compound & space group & theory & result \\
\hline
RbCaBr$_2$F & P4/mmm, no. 123 & r²SCAN + spin-orbit coupling & valence-band spin splitting 0.00 meV; VB spin-splitting coefficient α 0.00 eV Å; SOC-induced conduction-band spin splitting 0.00 meV; spin-splitting parameter α of the conduction band 0.00 eV Å \\
C$_{14}$H$_{16}$N$_2$S & P-1, no. 2 & r²SCAN + spin-orbit coupling & valence-band spin splitting 0.00 meV; VB spin-splitting coefficient α 0.00 eV Å; SOC-induced conduction-band spin splitting 0.00 meV; spin-splitting parameter α of the conduction band 0.00 eV Å \\
FrVN$_2$ & Fd-3m, no. 227 & r²SCAN + spin-orbit coupling & valence-band spin splitting 0.00 meV; VB spin-splitting coefficient α 0.00 eV Å; SOC-induced conduction-band spin splitting 0.00 meV; spin-splitting parameter α of the conduction band 0.00 eV Å \\
KS2F9 & P-1 & r²SCAN + spin-orbit coupling & valence-band spin splitting 0.00 meV; VB spin-splitting coefficient α 0.00 eV Å; SOC-induced conduction-band spin splitting 0.00 meV; spin-splitting parameter α of the conduction band 0.00 eV Å \\
alpha-Sr3(PO4)2 & R-3m & r²SCAN + spin-orbit coupling & valence-band spin splitting 0.00 meV; VB spin-splitting coefficient α 0.00 eV Å; SOC-induced conduction-band spin splitting 0.00 meV; spin-splitting parameter α of the conduction band 0.00 eV Å \\
RbSrInO$_3$ & Cmcm, no. 63 & r²SCAN + spin-orbit coupling & valence-band spin splitting 0.00 meV; VB spin-splitting coefficient α 0.00 eV Å; SOC-induced conduction-band spin splitting 0.00 meV; spin-splitting parameter α of the conduction band 0.00 eV Å \\
SrHf7O15 & P-1 & r²SCAN + spin-orbit coupling & valence-band spin splitting 0.00 meV; VB spin-splitting coefficient α 0.00 eV Å; SOC-induced conduction-band spin splitting 0.00 meV; spin-splitting parameter α of the conduction band 0.00 eV Å \\
LaBS3 & C2/m & r²SCAN + spin-orbit coupling & valence-band spin splitting 0.00 meV; VB spin-splitting coefficient α 0.00 eV Å; SOC-induced conduction-band spin splitting 0.00 meV; spin-splitting parameter α of the conduction band 0.00 eV Å \\
RbCdP & P-6m2 & r²SCAN + spin-orbit coupling & valence-band spin splitting 0.00 meV; SOC-induced conduction-band spin splitting 0.00 meV \\
Na$_2$NiTeO$_6$ & P-31c, no. 163 & r²SCAN + spin-orbit coupling & valence-band spin splitting 0.00 meV; VB spin-splitting coefficient α 0.00 eV Å; SOC-induced conduction-band spin splitting 0.00 meV; spin-splitting parameter α of the conduction band 0.00 eV Å \\
C$_{12}$H$_{10}$Br$_2$CdN$_4$S$_2$ & C2/c, no. 15 & r²SCAN + spin-orbit coupling & valence-band spin splitting 0.00 meV; VB spin-splitting coefficient α 0.00 eV Å; SOC-induced conduction-band spin splitting 0.00 meV; spin-splitting parameter α of the conduction band 0.00 eV Å \\
C$_{16}$H$_{16}$O$_4$S & P-1, no. 2 & r²SCAN + spin-orbit coupling & valence-band spin splitting 0.00 meV; VB spin-splitting coefficient α 0.00 eV Å; SOC-induced conduction-band spin splitting 0.00 meV; spin-splitting parameter α of the conduction band 0.00 eV Å \\